Calculated properties

| formula | symmetry | case | method | remark | result |
|---|---|---|---|---|---|
| BeHg4S3Te2 | R3m | - | r2SCAN | - | density 7.078 g cm⁻³; average nearest-neighbor distance 2.543 Å; lattice parameter a 4.220 Å; c-axis length 53.07 Å; avg. NN distance at the Hg site (4 neighbors) 2.660 Å |
| Hg6MgSe6Te | No. 160 | - | PET-OMat-S+D3(BJ) (machine-learned potential) | - | C44 10.85 GPa; isotropic Poisson ratio (VRH) 0.374; longitudinal wave velocity of the polycrystalline aggregate 2.938 km s⁻¹; shear sound speed (polycrystalline) 1.318 km s⁻¹; θ_D from elastic constants 142.6 K |
| ordered Hg0.5Zn0.5Se | No. 115 | P = 4.5 GPa | r2SCAN | - | calculated band gap E_g 0.52 eV |
| CuRh5 | No. 123 | - | PET-OMat-S (machine-learned potential) | - | V/N 13.7 Å3/atom |
| Sc2TiAlN | P4/mmm | - | PBEsol | without LO-TO splitting | top zone-centre optical mode 582 cm^-1 |
| NaLa2TaO6 | P21/c | +2.25% shear strain between [010] and [100] | PBEsol | - | ΔE vs. the undeformed cell 1.172 meV atom⁻¹; shear component of the stress tensor 1.218 GPa |
| Ca5SrAs3At3 | No. 8 | P = 6 GPa | PBEsol | - | calculated minimum direct energy gap 1.394 eV |
| Ga2InBAs4 | No. 6 | - | HSE06 | - | calculated band gap E_g 0.40 eV |
| CuZn2GaTe4 | I-42m | - | PBEsol | - | V/N 27.3 Å3/atom |
| Mn2SrAs2 | No. 139 | P = 0.5 GPa | r²SCAN+rVV10 | - | V/N 21.2 Å3/atom |
| CuRuZrSc | No. 99 | - | PBEsol | - | C33 176.7 GPa; C44 53.34 GPa; orientationally averaged unscreened plasma frequency 4.898 eV; Drude plasma frequency for light polarized in the basal plane 4.872 eV; Drude plasma energy ħω_p along the c axis 4.948 eV; (ρλ)_avg over directions 9.381 10⁻¹⁶ Ω m² |
| barium cyanamide (BaCN2) | No. 166 | - | GLLB-SC | - | calculated minimum direct energy gap 6.820 eV |
| Ta5Fe | P4/mmm | -1.2% biaxial strain in the (100) plane | PBEsol+DMFT | - | largest paramagnetic-state d-shell local moment at long times 0.452 μB; maximum short-time (τ = 0) d-shell moment 1.827 μB; QP mass enhancement 1.182 |
| CdBe3Se3Te | R3m | - | PBEsol+U | - | average electron effective mass 0.28 m₀ |
| Al7As3Sb4 | No. 160 | - | HSE06 | - | calculated minimum direct energy gap 1.154 eV |
| Zr2HfK3Te6 | No. 8 | - | HSE06 | - | formation energy per atom -1.08 eV atom⁻¹ |
| Zn2AgMg | No. 139 | - | SCAN | - | V/N 15.6 Å3/atom |
| ZnTl2GeS4 | No. 121 | - | AM05 | - | calculated minimum direct energy gap 0.615 eV |
| SrLiAs | No. 129 | at the lattice parameters of LiSrP | HSE06 | - | calculated band gap E_g 1.31 eV |
| ReAlPb | P4/nmm | - | PET-OMAD-S (machine-learned potential) | without LO-TO splitting | top zone-centre optical mode 362 cm^-1 |
| NaCl-type cesium fluoride | - | - | vdW-DF2 | - | hole effective mass m_h* harmonically averaged over directions 2.117 m₀ |
| Pb4SSe2Te | No. 160 | P = 1.5 GPa | PBEsol | without LO-TO splitting | top zone-centre optical mode 202 cm^-1 |
| CaCd2Zn2Te5 | R3m | - | HSE06 | - | lowest q = 0 optical phonon frequency ν_opt (minus sign if imaginary) 13.90 cm^-1 |
| SbSeCl | No. 12 | - | r²SCAN+D3(BJ) | - | lowest q = 0 optical phonon frequency ν_opt (minus sign if imaginary) 23.52 cm^-1 |
| Pt4Ir | No. 87 | +2% [110] uniaxial strain | r2SCAN | without LO-TO splitting | top zone-centre optical mode 176 cm^-1 |
| HfBa2S4 | No. 139 | - | HLE16 | - | strong-absorption onset (α = 10 μm⁻¹) 2.421 eV; power reflection coefficient at 589 nm 24.10 %; refractive index at a wavelength of 589 nm 2.921; imaginary part of the refractive index at 589 nm 0.135; refractive index at a wavelength of 193 nm 2.073; imaginary part of the refractive index at 193 nm 1.688 |
| Li3Lu2ScPt3Pb3 | Imm2 | - | HSE06 | - | formation energy per atom -0.87 eV atom⁻¹ |
| Ir2CoCuAl4 | C222 | - | PBEsol | - | longitudinal wave velocity of the polycrystalline aggregate 5.622 km s⁻¹; shear sound speed (polycrystalline) 2.990 km s⁻¹; θ_D from elastic constants 422.1 K |
| MnPbF6 | No. 148 | - | PBEsol | without LO-TO splitting | top zone-centre optical mode 587 cm^-1 |
| Co2CaSi2 | No. 139 | +3% strain along [110], no Poisson relaxation | LDA | - | DOS within ~0.2 eV of E_F 0.547 states/eV per atom |
| Al2GaY3N6 | No. 156 | - | SCAN+rVV10 | - | formation energy per atom -1.36 eV atom⁻¹ |
| V2CAsP | No. 10 | - | HSE06+D3(BJ) | - | formation energy per atom -0.54 eV atom⁻¹ |